Crystal, Symmetry, Case, expt., Theory, Remark, Result
PdPt2SbTe, P21/m, -, -, r2SCAN, -, density 12.16 g/cm³; mean distance to the nearest neighbour 2.620 Å; lattice constant a 6.441 Å; lattice constant b 4.035 Å; lattice constant c 7.842 Å; β of the conventional cell 90.80 °
ZrTaRu2, P4/mmm, -1.2% uniaxial strain along [100], -, PET-OMat-S (machine-learned potential), -, "energy relative to the unstrained cell 1.638 meV/atom; uniaxial stress, positive in tension -2.667 GPa"
CrWN2, R3m, spins parallel, -, r2SCAN, -, net moment 0.66 μB/atom
Hf2Sn3Se10, C2/m, -, -, r2SCAN+D3(BJ), doubtful: the gap is so narrow that the bands may be crossed or inverted, calculated smallest direct gap 0.501 eV
Mg2Sn5S5Se2, R3m, "-2.4% biaxial strain in the (10-10) plane, other dimensions held", -, LDA, -, calculated band gap 0.00 eV
V2Mn3Co, R-3m, -, -, r2SCAN, -, density of states within about 0.2 eV of the Fermi level 1.077 states/eV per atom
TiInCl6, R-3, -, -, PBEsol, -, bulk modulus 25 GPa
Ag5PdAl9, R3, +3.6% biaxial strain in the (10-10) plane, -, PBEsol, -, volume 17.7 Å³/atom
ReMoPSb3, Cm, -, -, PBEsol, -, density 9.897 g/cm³; mean distance to the nearest neighbour 2.599 Å; lattice constant a 9.506 Å; lattice constant b 3.517 Å; lattice constant c 7.936 Å; β of the conventional cell 120.9 °
Sb2SO6, Ccce, -, Sb2SO6 (phase not stated): density = 4.89 g/cm³ (298 K), HSE06, -, density 5.499 g/cm³; mean distance to the nearest neighbour 1.797 Å; lattice constant a 5.609 Å; lattice constant b 14.18 Å; lattice constant c 5.646 Å; mean distance from the S site to its 4 nearest neighbours 1.469 Å
tetragonal Mo2B, -, -, -, LDA, -, density of states within about 0.2 eV of the Fermi level 0.720 states/eV per atom
ScBiO2, R-3m, -, -, r2SCAN, -, volume 16.0 Å³/atom
Cs2PbHgCl6, Fm-3m, "-3.6% uniaxial strain along [111], other dimensions held", -, MS2, doubtful, mean electron mass 0.28 m_e
ScGa2AlN4, Pm, -, -, GW (G0W0 from PBE), -, calculated band gap 3.90 eV
Ge2STe, Amm2, -, -, r2SCAN+rVV10, -, density 5.276 g/cm³; mean distance to the nearest neighbour 2.520 Å; lattice constant a 4.089 Å; lattice constant b 4.056 Å; lattice constant c 11.57 Å; mean distance from the Ge site to its first shell of neighbours 2.760 Å
W3Mo4, I4/mmm, -, -, MACE-MPA-0 (machine-learned potential), -, elastic constant C44 112.4 GPa; Poisson's ratio (Hill average) 0.326; longitudinal speed of sound in a polycrystal 6.027 km/s; transverse speed of sound in a polycrystal 3.060 km/s; elastic Debye temperature 406.7 K
TiTa4Cr5, P4/mmm, -, -, optB88-vdW, -, density of states within about 0.2 eV of the Fermi level 1.224 states/eV per atom
Ta3GaC2, P63/mmc, -, -, PBEsol, -, volume 13.0 Å³/atom
TaCoAg2Al4, P4/mmm, -, -, PBEsol, -, energy of formation -0.13 eV/atom
Cd5HgS3TeSe2, Cm, "-2.4% biaxial strain in the (001) plane, other dimensions held", -, GW (G0W0 from r2SCAN), -, calculated smallest direct gap 1.179 eV
UPd2Si2, I4/mmm, "+3.6% biaxial strain in the (001) plane, other dimensions held", -, PBEsol, -, "density of states within about 0.4 eV of the Fermi level 1.655 states/eV per atom; energy relative to the unstrained cell 41.16 meV/atom; mean in-plane stress, positive in tension 9.925 GPa"
In2ScAl2N5, I-4m2, on the lattice of In2GaAl2N5, -, r2SCAN, -, mean distance to the nearest neighbour 1.976 Å; mean distance from the Sc site to its 4 nearest neighbours 2.059 Å
Li4FeP2, Immm, -, -, r2SCAN, -, net moment 0.49 μB/atom
In3Ga4AlAs8, Pm, -, -, PET-OMAD-S (machine-learned potential), -, shear modulus (Hill average) 30.66 GPa; Young's modulus (Hill average) 78.46 GPa; Poisson's ratio (Hill average) 0.280; Vickers hardness (empirical estimate) 4.629 GPa; longitudinal speed of sound in a polycrystal 4.377 km/s; transverse speed of sound in a polycrystal 2.421 km/s